Formula	Method	Remark	Electronic dielectric constant	Density [g/cm³]
amorphous InGaZnO4 of low density (4.75 g/cm³)	r2SCAN meta-GGA	a learned potential made the glass	3.38	4.75